Calculated properties

Crystal & Space group & Theory & Mean distance from the Hg site to its 14 nearest neighbours [Å] \\
\hline
H$_{2}$HgSiO$_{4}$ & Pm & PBEsol & 2.586 \\